Computed values

According to PBEsol, TiIrO4(010) surface in Cmmm, no. 65 (9.7 Å thick film) has an average DOS within approximately ±0.2 eV of the Fermi level of 0.513 states/eV per atom.

At the PBE level, a slab cut parallel to the (010) plane of Ba2AlSb (≈10-Å-thick layer with the outermost Sb substituted by As, indices in the ordered crystal's lattice basis) shows an average DOS within approximately ±0.2 eV of the Fermi level of 0.901 states/eV per atom.

At the revPBE level, the (001) surface of cobalt (Co) in Fm-3m, no. 225 (5.2 Å thick film) shows an average DOS within approximately ±0.2 eV of the Fermi level of 1.409 states/eV per atom, a spin polarisation near the Fermi level of -78.69 % and a largest on-site spin moment of 1.895 μB.

According to LDA, a 2D sheet of TiSTe in P3m1, no. 156 (1L nanosheet) has an average DOS within approximately ±0.2 eV of the Fermi level of 0.466 states/eV per atom.

According to PBEsol, the (001) surface of zinc tin antimonide (ZnSnSb2) in P-4m2, no. 115 (4.7 Å thick film) (remark: doubtful) has an average DOS within approximately ±0.2 eV of the Fermi level of 0.307 states/eV per atom.

At the r²SCAN+rVV10 level, Al2Cu(001) surface in P2/m, no. 10 (13.1 Å thick film) shows an average DOS within approximately ±0.2 eV of the Fermi level of 0.341 states/eV per atom.

At the PBEsol level, a (110) film of NiAl (about 12 Å thick) shows an average DOS within approximately ±0.2 eV of the Fermi level of 0.474 states/eV per atom.

At the r²SCAN+D3(BJ)-ATM+SOC level, ordered PtGe0.5Si0.5 in P21, no. 4 shows an average DOS within approximately ±0.2 eV of the Fermi level of 0.272 states/eV per atom.

At the WC level, the (110) surface of PbGe in F-43m (13.6 Å film) (remark: doubtful) shows an average DOS within approximately ±0.2 eV of the Fermi level of 0.241 states/eV per atom.

According to PBE+D3(BJ), a 2D sheet of MoReS4 in Pmmn, no. 59 (1L nanosheet) has an average DOS within approximately ±0.2 eV of the Fermi level of 0.510 states/eV per atom.

According to AM05, NiPt(11-20) surface in P-6m2, no. 187 (9.4 Å thick film) has an average DOS within approximately ±0.2 eV of the Fermi level of 1.663 states/eV per atom, a spin polarisation near the Fermi level of -62.39 % and a largest on-site spin moment of 0.815 μB.

According to PBE, Zn3Ge in I4/mmm, no. 139 has an average DOS within approximately ±0.2 eV of the Fermi level of 0.337 states/eV per atom and an average v_F of 12.55 10⁵ m/s.

According to PBE, HfPdBi in I4mm, no. 107 has an average DOS within approximately ±0.2 eV of the Fermi level of 0.482 states/eV per atom and an average v_F of 5.304 10⁵ m/s.

At the LDA level, In2SbBi in P21/m shows an average DOS within approximately ±0.2 eV of the Fermi level of 0.273 states/eV per atom.

According to PW91, the (001) surface of SeS in P4/mmm (8.2 Å film) has an average DOS within approximately ±0.2 eV of the Fermi level of 0.553 states/eV per atom.

According to LDA, FeB-type zirconium monosilicide(100) surface (6.9 Å thick film) has an average DOS within approximately ±0.2 eV of the Fermi level of 0.577 states/eV per atom.

At the PBEsol level, AgCu2(11-20) surface in P-3m1, no. 164 (6.7 Å thick film) shows an average DOS within approximately ±0.2 eV of the Fermi level of 0.303 states/eV per atom.

According to LDA, the (100) surface of Co3NiCu2 in C2/m (6.2 Å film) has an average DOS within approximately ±0.2 eV of the Fermi level of 1.315 states/eV per atom, a spin polarisation near the Fermi level of -70.67 % and a largest on-site spin moment of 1.577 μB.

According to r2SCAN, Ni2InSb in Pmn21, no. 31 has an average DOS within approximately ±0.2 eV of the Fermi level of 0.347 states/eV per atom.

According to r2SCAN, hafnium ditelluride (HfTe2) in P-3m1, no. 164 has an average DOS within approximately ±0.2 eV of the Fermi level of 0.226 states/eV per atom and an average v_F of 4.676 10⁵ m/s.

According to PBE, Ta3CN2(010) surface in Amm2, no. 38 (9.2 Å thick film) has an average DOS within approximately ±0.2 eV of the Fermi level of 0.489 states/eV per atom.

According to PBE, a 2D sheet of PdTaNbS6 in Cm, no. 8 (1L nanosheet) has an average DOS within approximately ±0.2 eV of the Fermi level of 0.159 states/eV per atom.

At the PBEsol level, orthorhombic nickel monosilicide(001) surface in Pnma, no. 62 (8.3 Å thick film) shows an average DOS within approximately ±0.2 eV of the Fermi level of 0.474 states/eV per atom.

At the LDA level, a sheet of 1T-TiSe2 in P-3m1 (5 layers) shows an average DOS within approximately ±0.2 eV of the Fermi level of 0.323 states/eV per atom.

At the r2SCAN level, a slab cut parallel to the (110) plane of TiTaSi4 (around 8 Å in thickness, indices relative to the ordered structure's axes) shows an average DOS within approximately ±0.2 eV of the Fermi level of 0.489 states/eV per atom.

According to WC, NiRu(11-20) surface in R-3m, no. 166 (3.9 Å thick film) has an average DOS within approximately ±0.2 eV of the Fermi level of 2.029 states/eV per atom.

At the revPBE level, the (010) surface of PtPdSi2 in Pmc21 (12.2 Å film) shows an average DOS within approximately ±0.2 eV of the Fermi level of 0.442 states/eV per atom.

At the PBE level, ZrWN2(11-20) surface in P-6m2, no. 187 (3.6 Å thick film) shows an average DOS within approximately ±0.2 eV of the Fermi level of 0.530 states/eV per atom.

At the PBE level, IrCuAl2 in P4/mmm, no. 123 shows an average DOS within approximately ±0.2 eV of the Fermi level of 0.265 states/eV per atom and an average v_F of 7.152 10⁵ m/s.

At the PBEsol level, Hf2TiCN2 in P-3m1 shows an average DOS within approximately ±0.2 eV of the Fermi level of 0.343 states/eV per atom.

At the PBE level, TiNbC2 in R-3m shows an average DOS within approximately ±0.2 eV of the Fermi level of 0.314 states/eV per atom and an average v_F of 6.173 10⁵ m/s.

At the PBE level, RuMnO4 in Cmmm, no. 65 (remark: doubtful) shows an average DOS within approximately ±0.2 eV of the Fermi level of 0.494 states/eV per atom, a spin polarisation near the Fermi level of 28.65 % and a largest on-site spin moment of 2.613 μB.